Computed values

S_1 on Cu(100); r²SCAN+rVV10 (remark: this method missed its lab check on barriers); hopping diffusion barrier E_hop along the lowest-barrier direction 0.961 eV
Ge_1 on Mo(211); PBEsol (remark: the same calculation in r2SCAN+rVV10 missed its lab check on barriers); hopping diffusion barrier E_hop along the lowest-barrier direction 0.467 eV; hopping barrier in the direction with the second-lowest diffusion barrier 1.735 eV; energy barrier for the exchange mechanism with a surface atom 1.705 eV
Al_1 on W(100); r²SCAN+rVV10 (remark: this method missed its lab check on barriers; the slab's magnetism may be an artefact); hopping diffusion barrier E_hop along the lowest-barrier direction 1.421 eV; hopping barrier in the direction with the second-lowest diffusion barrier 1.751 eV; energy barrier for the exchange mechanism with a surface atom 2.075 eV
individual Mo adatom on the TiN(111) slab whose next-layer N sites are saturated with adsorbed NH; r²SCAN+rVV10 (remark: this method missed its lab check on barriers; a lower site may have been missed; the adatom is metastable, as it's lower once it enters or rearranges the surface; it may sink or react before it hops; it has partly or wholly broken a bond of the surface; an idealized termination); hopping diffusion barrier E_hop along the lowest-barrier direction 1.543 eV
individual Ir adatom on Ni(111) at +1.5% (tensile) in-plane biaxial strain; RPBE (remark: not checked against measurements); hopping diffusion barrier E_hop along the lowest-barrier direction 0.074 eV
Sn_1 on Ir(111); PBEsol (remark: the same calculation in r2SCAN+rVV10 missed its lab check on barriers); hopping diffusion barrier E_hop along the lowest-barrier direction 0.122 eV
Mg_1 on Rh(111); r²SCAN+rVV10 (remark: this method missed its lab check on barriers; the slab's magnetism may be an artefact); hopping diffusion barrier E_hop along the lowest-barrier direction 0.086 eV